According to HSEsol, the (001) facet of orthorhombic Sr2Sn in Pnma (20.0 Å film) has a calculated bandgap of 0.40 eV.
At the HSE06 level, trigonal AuCu3Sn2Bi2 in P3m1 shows a mean density of states in a window of roughly ±0.2 eV centred on E_F of 0.358 states/eV per atom.
According to PBEsol+DMFT, TlMo2O2Cl7 in Pmmn has a highest long-lived on-site d-electron moment in the paramagnetic (PM) phase of 0.914 μ_B and a largest instantaneous d-shell magnetic moment of 1.736 μ_B.
According to LDA, the (010) facet of monoclinic Zr2NiS4 in Cm (3.6 Å film) has a calculated bandgap of 0.75 eV.
According to PBEsol, a neutral palladium-on-indium antisite in tetragonal PdCu2In in P4/mmm (32-atom cell) has a mean density of states in a window of roughly ±0.4 eV centred on E_F of 0.338 states/eV per atom.
According to PBEsol, a neutral Sn-on-Co antisite in CoZnSnO4 in Imma (28-atom cell, from the pure elements) has a defect formation enthalpy ΔH_f of -0.04 eV.
According to r2SCAN, copper on the hafnium site (13-fold site) in tetragonal Hf3Te2 in I4/mmm (1 in 15) (remark: doubtful: it includes the strain energy of another functional's geometry) has a substitution energy of 1.60 eV.
According to PBEsol, Ca2Cd2P3 in C2/m has a reciprocal of the direction-averaged inverse hole effective mass of 0.316 mₑ.
At the PBEsol level, the (11-20) surface of BaReF6 in R-3m (3.7 Å film) shows a net magnetization of 0.38 μB per atom.
According to r2SCAN, a neutral missing niobium atom (site 1 of 2) in triclinic TiNb4WC4 in P-1 (30-atom cell) has an average nearest-neighbor outward relaxation at the defect site of 0.004 Å and a maximum change in position of a host atom of 0.088 Å.
At the HSE06 level, a neutral zirconium-on-titanium antisite (site 3 of 5) in monoclinic Zr2Ti6Si7Ge in Cm (32-atom cell, from the pure elements) (remark: doubtful: it includes the strain energy of another functional's geometry) shows a defect formation enthalpy ΔH_f of -0.39 eV.
At the r2SCAN level, a neutral missing antimony atom in double perovskite Ba2LuSbO6 (40-atom cell, from the pure elements) shows a defect formation enthalpy ΔH_f of 13.89 eV.
According to PET-OMat-S (machine-learned potential), a neutral missing vanadium atom (site 2 of 3) in monoclinic KV5S8 in C2/m (28-atom cell, from the pure elements) has a defect formation enthalpy ΔH_f of 2.43 eV.
According to r2SCAN, the (10-10) facet of trigonal Ga6SbAs5 in P31m (6.1 Å film) has a mean nearest-neighbor separation of 2.445 Å, a distance between the top and bottom atomic planes of the slab of 4.483 Å and a closest atom–atom distance of 2.398 Å.
According to WC, Ta2AlC MAX phase has a mean density of states in a window of roughly ±0.4 eV centred on E_F of 0.312 states/eV per atom.
At the vdW-DF2 level, monoclinic MnAu8Cu2 in C2/m shows a net magnetization of 0.36 μB per atom.
At the vdW-DF-C09 level, the (100) facet of orthorhombic Ca2PtO4 in Pbam (14.3 Å film) shows an E_vac − E_CBM of 3.39 eV.
At the MACE-MPA-0 (machine-learned potential) level, a neutral missing tantalum atom in tetragonal TaWMo2 in P4/mmm (32-atom cell, from the pure elements) shows a defect formation enthalpy ΔH_f of 4.14 eV.
At the PBEsol level, Pd substituting for Ag (site 2 of 3) in Ag3Cu5 in P4mm (1 in 12) shows a substitution energy of -0.55 eV.
According to r²SCAN+SOC, the (110) facet of tetragonal Ti4IrRh in P4/mmm (8.6 Å film) (remark: doubtful: it includes the strain energy of another functional's geometry) has a surface energy per unit area of 2.27 J m⁻².
According to PBEsol, Al substituting for Zn in Mn4ZnN3 in P63/mmc (25% Al) has a length of lattice vector a of 2.815 Å, a c lattice constant of 21.87 Å, an average bond length at the dopant site (12 nearest neighbors) of 2.724 Å and a ΔV/V (per-atom volumes) of -0.062 %.
According to r2SCAN, a neutral hafnium-on-gold antisite in hexagonal Hf4AuSnN2 in P-6m2 (32-atom cell) has an average nearest-neighbor outward relaxation at the defect site of 0.039 Å and a maximum change in position of a host atom of 0.112 Å.
According to r²SCAN+D3(BJ)-ATM+SOC, tetragonal Y2Ir3GaSi4 in P-4m2 has a mean density of states in a window of roughly ±0.4 eV centred on E_F of 0.440 states/eV per atom.
According to HSE12s, Hf3TiBr10I2 in Cm has a calculated bandgap of 0.86 eV.
According to PBEsol+DMFT, the (010) facet of orthorhombic Fe5NiAl6 in Cmmm (6.0 Å film) has a highest long-lived on-site d-electron moment in the paramagnetic (PM) phase of 1.438 μ_B, a largest instantaneous d-shell magnetic moment of 2.074 μ_B and a mass enhancement m*/m of 2.960.
According to r2SCAN, the (001) facet of orthorhombic NiCuAl in Cmcm (7.6 Å film) has a mean nearest-neighbor separation of 2.436 Å, a distance between the top and bottom atomic planes of the slab of 5.808 Å and a closest atom–atom distance of 2.398 Å.
According to SG4, sulfur on the bromine site (site 1 of 2) in rhombohedral Ag2SnGeBr6 in R3 (1 in 18) has a substitution energy of 1.13 eV.
According to PBEsol, a thin film exposing the (100) face of Zr3Ta2C5 (about 14 Å thick ({211} on the underlying cubic axes)) has a length of lattice vector a of 3.225 Å, a lattice constant b of 7.915 Å, a mean nearest-neighbor separation of 2.179 Å and a distance between the outermost atomic planes of 12.80 Å.
According to optB88-vdW, monoclinic Ba2AlSnAs in P21/m (remark: doubtful: the gap is so narrow that the bands may be crossed or inverted) has a calculated bandgap of 0.07 eV.
According to PBEsol, the (010) facet of orthorhombic In3GaP3Sb in Amm2 (16.7 Å film) has a VBM depth below vacuum of 4.56 eV.
At the HSE06 level, iodine on the bromine site in a sheet of YFBr2 (1 in 18) shows a length of lattice vector a of 4.134 Å, a lattice constant b of 4.320 Å, a distance between the outermost atomic planes of 4.168 Å, an average bond length at the dopant site (2 nearest neighbors) of 3.044 Å and a relative change in area per atom of 0.274 %.
At the PET-MAD-S 1.6 (machine-learned potential) level, trigonal V2W7 in P-3m1 shows a heat of formation of -0.09 eV/atom.